crystal, symmetry, case, measured, theory, remark, result
ZrPdAs, P31m, "Al substituting for As (next to 3 Pd and 6 Zr), 1 in 9", -, revTPSS, "doubtful: the average over energy may be far from the value at the Fermi level itself, and can even change the other way", density of states within about 0.4 eV of the Fermi energy 0.572 states/eV per atom
PtPd3Se8, C2/m, "free-standing 2D crystal, 1 layer", -, mBEEF, -, VBM depth below vacuum 5.9 eV
In2Ga4As5Sb, C2, "neutral interstitial As, 24-atom cell, from the pure elements", -, r2SCAN+D3(BJ), doubtful: it includes the strain energy of another functional's geometry, formation energy E_f 2.7 eV
Sc3GeN2, P6_3/mmc, "neutral interstitial N, 36-atom cell", -, rVV10, -, density of states within about 0.4 eV of the Fermi energy 0.220 states/eV per atom
Hf3ZrRh2, P4/mmm, "neutral Hf vacancy (13-fold site), 24-atom cell", -, r²SCAN, -, mean outward relaxation of the nearest neighbours around the defect 0.008 Å; max. displacement of host atoms 0.228 Å
Pd3B, Pnma, "Au substitutional on Pd (14-fold site), 1 in 24", -, GGA-PBEsol, -, density of states within about 0.4 eV of the Fermi energy 0.380 states/eV per atom
BaCa3Au2O4Cl2, Pm, -, -, GGA-PBEsol, -, "polycrystalline P-wave velocity 3.870 km s⁻¹; speed of sound (shear waves, polycrystal) 1.895 km s⁻¹; Debye temperature from elastic wave velocities 233.5 K"
InTe, -, "neutral In vacancy in a sheet, 36-atom cell", -, HSE, doubtful, vacuum work function 5.6 eV
GaAl5N6, Amm2, "neutral N vacancy (site 5 of 6), 48-atom cell", -, r2SCAN+D3(BJ), -, total spin magnetic moment of the cell 1 μ_B; maximum site-projected spin moment 0.051 μ_B
CdTe (100) surface, P4_2/mnm, 11.9 Å film, CdTe (F-43m): electron affinity = 4.28 eV (p-type), GGA-PBEsol, -, conduction band minimum below the vacuum level 4.1 eV
Ag2HgSiOTeSe2, Cm, -, -, SevenNet-0 (machine-learned potential), -, mean atomic volume 26 Å³/atom
GeSi3C3Sn, P3m1, -, -, DFT-LDA, doubtful: it includes the strain energy of another functional's geometry, E_form 0.4 eV atom⁻¹
Ir3NiSi2, P-4m2, "As substitutional on Si, 1 in 8", -, GGA-PBEsol, -, density of states within about 0.4 eV of the Fermi energy 0.592 states/eV per atom
Pt4Cu3 (100) surface, I4/mmm, 4.1 Å film, -, r2SCAN+SOC, doubtful: it includes the strain energy of another functional's geometry, E_surf 2.1 J/m^2
Ti8Ta (110) surface, I4/mmm, 12.2 Å film, -, HSE, -, vacuum work function 3.9 eV
Cs2TiClBr5 (100) surface, I4mm, 14.9 Å film, -, DFT-LDA, -, VBM depth below vacuum 6.6 eV
RbKPdBr4, Pmmm, "neutral K vacancy, 28-atom cell, from the pure elements", -, MACE-MPA-0 (machine-learned potential), -, formation energy E_f 3.6 eV
Nb17ReN18, R3m, -, -, GGA-PBEsol, -, density of states within about 0.4 eV of the Fermi energy 0.205 states/eV per atom
YSc2Pd3 (110) surface, P4/mmm, 7.1 Å film, -, HSE, -, theoretical bandgap energy 0.0 eV
MgAg2GeS4, Pmn2_1, "Sn substitutional on Ge, 1 in 4", -, GGA-PBEsol, -, ΔE_sub 0.0 eV
Ba3RuCu2O9, P-3m1, "neutral H at an interstitial site, 30-atom cell, from the pure elements", -, BEEF-vdW, doubtful: it includes the strain energy of another functional's geometry, formation energy E_f -0.6 eV
La4YAu5, P4/mmm, -, -, SevenNet-0 (machine-learned potential), -, arithmetic mean of the Voigt and Reuss shear moduli 10.96 GPa; VRH Young's modulus 31.22 GPa; elastic tensor component C11 81.80 GPa; elastic tensor component C12 59.59 GPa; elastic tensor component C13 61.38 GPa; elastic tensor component C33 87.97 GPa
RbMgCrBr6, -, "(11-20) film, about 10 Å thick, with Cl for the outermost Br", -, WC, -, conduction band minimum below the vacuum level 5.2 eV
La3P2S (11-20) surface, P-3m1, 10.5 Å film, -, r²SCAN, -, E_surf 1.2 J/m^2
Rb2ThPbS4, P2/m, "Sr substitutional on Pb, 1 in 4", -, PET-MAD-S 1.6 (machine-learned potential), -, ΔE_sub -3.7 eV
Al2O3, P6_3/mmc, "neutral Al vacancy (5-fold site), 40-atom cell, Al-rich", -, HSE, doubtful: it includes the strain energy of another functional's geometry, formation energy E_f 13.4 eV
Ti2NbZn, P4/mmm, "neutral Zn on the Ti site, 32-atom cell, from the pure elements", -, r2SCAN+D3(BJ), -, formation energy E_f 0.2 eV
Sr4Sn2PO7, Cmm2, far pair, -, PBEsol+SOC, "doubtful: the moment doesn't fit the electron count, so bands are partly filled on this k-mesh", total spin magnetic moment of the cell 0.860 μ_B; maximum site-projected spin moment 0.114 μ_B; maximum magnitude of the site-projected orbital moment 0.002 μ_B
Pb4SnSSe4 (010) surface, C2/m, 8.5 Å film, -, HSE, doubtful: it includes the strain energy of another functional's geometry, E_surf 0.2 J/m^2
KLaTa2O6, Fm-3m, "Sr substitutional on K, 1 in 4", -, HSE, -, density of states within about 0.4 eV of the Fermi energy 0.243 states/eV per atom
GaAl6P2As5, Imm2, "neutral Al interstitial, 28-atom cell, from the pure elements", -, HSE, doubtful: it includes the strain energy of another functional's geometry, formation energy E_f 3.4 eV
La2GaAl2Ge (11-20) surface, P-6m2, 6.5 Å film, -, HSE, -, theoretical bandgap energy 0.0 eV